c-[CH₂CH₂CHCHCH₂CHCHCH]* + O* → c-[CH₂CHCHCH₂CHCHCHCH]* + OH* on Rh(100); non-spin-polarized r²SCAN+rVV10//rev-vdW-DF2 (remark: the same calculation in rev-vdW-DF2 missed its lab check; these minima needn't be the lowest); intrinsic forward barrier from the minimum immediately before the transition state 0.950 eV; ETS − E(local minimum just after the TS) 1.274 eV
reaction AlCpCl* → AlCl* + (Cp)* on D023-ZrAl3(110); non-spin-polarized r²SCAN+rVV10//rev-vdW-DF2 (remark: the same calculation in rev-vdW-DF2 missed its lab check; these minima needn't be the lowest); intrinsic forward barrier from the minimum immediately before the transition state 0.324 eV; ETS − E(local minimum just after the TS) 0.100 eV
reaction RuO₂* → RuO* + O* on RuAl(110); non-spin-polarized r²SCAN+rVV10//rev-vdW-DF2 (remark: the same calculation in rev-vdW-DF2 missed its lab check; these minima needn't be the lowest); intrinsic forward barrier from the minimum immediately before the transition state 0.166 eV; ETS − E(local minimum just after the TS) 0.009 eV